{"formula": "180° domain wall on (100) in polar orthorhombic (Pca21) HfO₂", "case": "with the tetragonal pattern reversed and the polar layers in register, strained across the polar axis by 0% along a and +3% along b", "xc": "r2SCAN+rVV10", "mean Hf bond length inside a domain [Å]": 2.157, "mean bond distance around Hf atoms at the domain wall [Å]": 2.163, "d_mean(Hf) at the domain-wall-motion transition state [Å]": 2.158}